First-principles data

PET-OMat-S (machine-learned potential) run on CsCl-type ruthenium aluminide, neutral missing ruthenium atom (V_Ru), 32-atom simulation cell, Al-rich chemical potentials finished: defect formation energy = 0.13 eV
PET-OMat-S (machine-learned potential) run on GaAl6Sb7 (space group No. 119), neutral interstitial aluminum (Al_i), 28-atom supercell, referenced to the pure elements finished: defect formation energy = 1.76 eV
DFT (PBEsol) run on Nb2GaC MAX phase (space group P63/mmc), neutral Ga-on-Nb antisite, 32-atom cell, from the pure elements finished: defect formation energy = 3.12 eV
DFT (PBEsol) run on half-Heusler titanium cobalt antimonide (space group No. 216), neutral hydrogen at an interstitial site (H_i), 24-atom supercell, referenced to the pure elements finished: defect formation energy = 1.06 eV
DFT (PBE) run on diamond cubic silicon, neutral hydrogen at an interstitial site (H_i), 32-atom supercell, referenced to the pure elements finished: defect formation energy = 1.52 eV
DFT (PBEsol) run on Ni6TlAlN2 (space group No. 123), neutral missing aluminum atom (V_Al), 40-atom supercell, referenced to the pure elements finished: defect formation energy = 2.02 eV
optB88-vdW run on ZnCdTe2 (space group I-42d), neutral Te interstitial, 32-atom cell, from the pure elements (remark: doubtful: it includes the strain energy of another functional's geometry) finished: defect formation energy = 2.46 eV
rVV10 run on ordered Sn0.5Si0.5S2 (space group No. 115), neutral missing sulfur atom (V_S) (next to 2 Sn), 24-atom supercell, referenced to the pure elements finished: defect formation energy = 0.88 eV
PET-MAD-S 1.6+D3(BJ) (machine-learned potential) run on Cd4Hg2SSe5 (space group No. 8), neutral interstitial sulfur (S_i), 36-atom supercell, referenced to the pure elements finished: defect formation energy = 1.14 eV
DFT (PBE) run on ordered RuGe0.25Si0.75 (space group No. 146), neutral antisite ruthenium on the germanium sublattice (Ru_Ge), 32-atom supercell, referenced to the pure elements finished: defect formation energy = 2.06 eV
DFT (PBE) run on ordered In0.2Ga0.8P (space group No. 44), neutral missing phosphorus atom (V_P) (next to 2 Ga and 2 In), 30-atom supercell, referenced to the pure elements finished: defect formation energy = 2.48 eV
DFT (PBEsol) run on Y3C2I (space group No. 164), neutral missing iodine atom (V_I), 24-atom supercell, referenced to the pure elements (remark: doubtful: it includes the strain energy of another functional's geometry) finished: defect formation energy = 3.16 eV